{"formula": "tetragonal Ba2ScTaO6", "sg": "No. 123", "xc": "AM05", "B_0 [GPa]": 159}
{"formula": "hexagonal Y3CdAlS7", "sg": "No. 173", "case": "-0.75% isotropic strain within the (0001) plane", "xc": "PBE0@PBE", "calculated minimum direct band gap [eV]": 3.955}
{"formula": "rhombohedral Ga3Al2P5", "sg": "No. 160", "xc": "PBE", "average volume per atom [Å^3/atom]": 21}
{"formula": "cubic Mg3CdS4", "sg": "No. 215", "case": "-1.5% isotropic strain within the (111) plane", "xc": "LDA", "calculated band gap [eV]": 2.5}
{"formula": "monoclinic CdFeF5", "sg": "No. 14", "xc": "PBE+U", "largest local magnetic moment (spin contribution) [μB]": 4.420}
{"formula": "hexagonal WS2", "sg": "No. 194", "case": "+2% isotropic strain within the (0001) plane", "xc": "PBE+D3(BJ)", "lowest ω_opt(Γ) (< 0 if imaginary) [1/cm]": 27.77, "mean electronic dielectric constant ε_∞": 11.89, "measured": "unstrained WS2 (3R, R3m): electronic permittivity 19 (in the basal plane, 298 K, derived from reflectance at 0.83 um)"}
{"formula": "Hf3CN2", "sg": "P6322", "xc": "r2SCAN", "average volume per atom [Å^3/atom]": 12}
{"formula": "monoclinic Bi2Sb4Se2Te7", "sg": "No. 12", "case": "uniaxially strained by +2.4% along [010]", "xc": "PBE+D3(BJ)", "cell parameter a [Å]": 21.95, "lattice parameter b [Å]": 4.345, "unit-cell edge length c [Å]": 10.04, "theoretical density [g/cm³]": 6.972, "average nearest-neighbor distance [Å]": 3.008, "smallest first-neighbour distance of antimony [Å]": 2.966}
{"formula": "Hg2Mg3S4Se", "sg": "R3m", "case": "-1% biaxial strain in the (0001) plane", "xc": "PBEsol", "out-of-plane strain normal to (0001) [%]": 1.017}
{"formula": "Zr2Se3S", "case": "two-dimensional structure", "xc": "LAK", "calculated minimum direct band gap [eV]": 1.016}
{"formula": "rhombohedral Al2AsSb", "sg": "No. 160", "case": "uniaxially strained by +2% along [11-20]", "xc": "PBE", "cell parameter a [Å]": 4.232, "unit-cell edge length c [Å]": 20.70, "theoretical density [g/cm³]": 3.840, "average nearest-neighbor distance [Å]": 2.543, "smallest first-neighbour distance of aluminum [Å]": 2.489, "largest Al–ligand distance in the first coordination shell [Å]": 2.690}
{"formula": "trigonal ZnS", "sg": "No. 156", "case": "-1.2% isotropic strain within the (0001) plane", "xc": "PET-OMat-S (machine-learned potential)", "E(ε) − E(0) [meV/atom]": 2.754, "direction-averaged in-plane stress σ_ip (positive for tension) [GPa]": -1.839}
{"formula": "ZrSiCSn", "sg": "P3m1", "xc": "PET-MAD-S 1.6 (machine-learned potential)", "remark": "without LO-TO splitting", "highest optical phonon frequency at Γ [1/cm]": 894}
{"formula": "monoclinic Cu2CdSnO4", "sg": "No. 12", "case": "-2% isotropic strain within the (001) plane", "xc": "PBEsol+U", "calculated minimum direct band gap [eV]": 0.976}
{"formula": "orthorhombic HfZr3Si4", "sg": "No. 25", "case": "in the HfTi3Si4 lattice", "xc": "PBE", "average nearest-neighbor distance [Å]": 2.656, "average nearest-neighbor distance at the 12-coordinate Zr site [Å]": 2.805}
{"formula": "trigonal TiSi3O8", "sg": "No. 156", "xc": "SevenNet-l3i5 (machine-learned potential)", "average volume per atom [Å^3/atom]": 19}